Calculated properties

With HSE06, we obtain for V4NO (space group I41md) (in the Ti4NO lattice) a computed E_gap of 0.00 eV.